Relaxed structures from a DFT study of F on C's site next to Sc on Si's site in SiC (P63mc); 4H polytype, on the hexagonal site of Si and the quasi-cubic site of C

They can include metastable forms, forms that only their symmetry keeps from distorting, and reference structures, such as a clean host or a free molecule. Many lattices were held, and may come from another functional. Learned potentials proposed many of the starting structures, and made any amorphous part.

A supercell with the defect (79 C, 1 F, 1 Sc and 79 Si atoms, charge -1, net moment 1 μB), relaxed in HSE06:
160
Lattice="-6.1558 10.6622 0 7.6948 -2.6655 -10.0772 -12.3116 -5.3311 0" pbc="T T T"
Si -6.13 -0.004 -10.053
Si -4.598 2.643 -10.052
Si -4.618 -2.681 -10.046
Si -1.519 -2.689 -10.026
Si -3.055 -0.015 -9.991
Si 0.029 -0.005 -10.021
Si -1.525 2.675 -10.039
C -6.174 -5.31 -8.232
C -3.056 -5.312 -8.229
C -7.705 -2.662 -8.195
C -4.624 -2.667 -8.163
C 1.537 -2.666 -8.189
C 4.596 -2.657 -8.23
C -9.232 -0.015 -8.223
C -6.17 -0.01 -8.154
C 3.078 0 -8.192
C -10.772 2.673 -8.198
C -7.672 2.671 -8.226
C -4.609 2.68 -8.154
C -1.537 2.675 -8.154
C 1.537 2.664 -8.19
C -6.148 5.33 -8.189
C -3.076 5.329 -8.192
C -0.003 5.312 -8.226
C -1.518 -2.671 -8.144
C -3.055 -0.012 -8.108
C 0.019 -0.009 -8.141
Si -4.616 -6.151 -7.656
Si -0.051 7.081 -7.652
Si -6.168 -3.539 -7.564
Si 4.617 -0.886 -7.576
Si -9.187 1.755 -7.644
Si -6.149 1.775 -7.553
Si 3.076 1.777 -7.559
Si -7.69 4.442 -7.575
Si 1.538 4.444 -7.573
Si -3.089 7.103 -7.575
Si 0.008 -3.562 -7.54
Si -3.075 -3.549 -7.549
Si -7.702 -0.891 -7.548
Si -4.619 -0.887 -7.531
Si -1.524 -0.896 -7.513
Si 1.55 -0.896 -7.539
Si -3.076 1.777 -7.53
Si 0.002 1.777 -7.542
Si -4.614 4.444 -7.545
Si -1.542 4.445 -7.548
C -12.365 1.754 -5.791
C -9.213 1.767 -5.771
C -10.78 4.512 -5.798
C -7.694 -6.219 -5.684
C -9.239 -3.553 -5.664
C -3.083 -3.556 -5.651
C -6.171 -3.528 -5.686
C -10.778 -0.883 -5.674
C -7.719 -0.878 -5.651
C -6.173 1.784 -5.651
C -7.702 4.443 -5.675
C -4.621 4.446 -5.653
C -1.537 4.452 -5.653
C -3.097 7.1 -5.695
C -4.626 -0.883 -5.64
C -1.533 -0.893 -5.628
C 1.545 -0.894 -5.65
C -3.081 1.784 -5.639
C -0.001 1.78 -5.65
Si -10.794 2.686 -5.608
C -6.157 7.102 -5.649
Si -6.163 -5.299 -5.063
Si -1.564 7.988 -5.064
Si -9.225 -5.332 -5.037
Si -10.772 -2.66 -5.037
Si -7.704 -2.655 -5.033
Si -4.625 -2.662 -5.031
Si -1.54 -2.671 -5.024
Si -12.305 0.013 -5.041
Si -9.256 0.02 -5.039
Si -6.171 0.005 -5.029
Si -3.079 0.003 -5.026
Si 0.008 0 -5.028
Si -7.717 2.675 -5.039
Si -4.627 2.669 -5.032
Si -1.54 2.673 -5.029
Si -9.24 5.322 -5.043
Si -6.16 5.328 -5.034
Si -3.082 5.335 -5.035
Si -4.617 7.99 -5.032
F -10.838 2.742 -3.997
C -9.22 -5.334 -3.153
C -13.948 2.582 -3.221
C -12.292 5.455 -3.217
C -10.768 -2.658 -3.149
C -7.707 -2.644 -3.149
C -4.605 -2.643 -3.145
C -12.301 0.013 -3.149
C -9.255 0.038 -3.14
C -6.168 0.005 -3.141
C -3.076 0.009 -3.142
C 0.008 0.004 -3.144
C -7.73 2.666 -3.137
C -4.634 2.66 -3.147
C -1.54 2.668 -3.144
C -9.24 5.312 -3.147
C -6.165 5.321 -3.148
C -3.092 5.306 -3.15
C -7.698 7.995 -3.14
C -4.632 7.993 -3.147
Si -10.755 -4.441 -2.529
Si -7.662 -4.442 -2.541
Si -12.306 -1.761 -2.529
Si -6.157 -1.775 -2.522
Si -3.076 -1.769 -2.524
Si -9.234 -1.75 -2.525
Si -13.862 0.885 -2.533
Si -7.708 0.897 -2.506
Si -4.626 0.889 -2.524
Si -1.534 0.894 -2.526
Sc -12.064 3.41 -2.534
Si -15.366 3.53 -2.543
Si -6.176 3.547 -2.517
Si -3.091 3.547 -2.527
Si -10.775 6.231 -2.53
Si -7.707 6.206 -2.526
Si -4.62 6.211 -2.528
Si -6.156 8.883 -2.526
Si -10.766 0.906 -2.348
Si -9.232 3.542 -2.344
C -10.758 -4.442 -0.633
C -12.307 -1.778 -0.633
C -9.211 -1.777 -0.629
C -6.147 -1.778 -0.623
C -13.841 0.883 -0.62
C -7.695 0.891 -0.603
C -4.622 0.891 -0.632
C -1.536 0.889 -0.632
C -15.369 3.543 -0.636
C -6.15 3.549 -0.618
C -3.082 3.555 -0.635
C -13.821 6.213 -0.636
C -10.758 6.212 -0.618
C -7.69 6.214 -0.63
C -4.616 6.211 -0.635
C -9.23 8.884 -0.631
C -6.148 8.885 -0.631
C -10.752 0.836 -0.481
C -9.177 3.565 -0.477
C -12.276 3.533 -0.418
Si -10.755 -2.656 -0.031
Si -7.68 -2.678 -0.009
Si -6.157 -0.003 -0.002
Si -3.086 0.002 -0.03
Si 0.008 0.002 -0.027
Si -4.614 2.665 -0.006
Si -1.545 2.673 -0.032
Si -15.361 5.326 -0.037
Si -6.156 5.327 -0.006
Si -3.075 5.333 -0.01
Si -10.768 7.986 -0.006
Si -7.692 7.986 -0.029
Si -4.602 7.987 -0.03
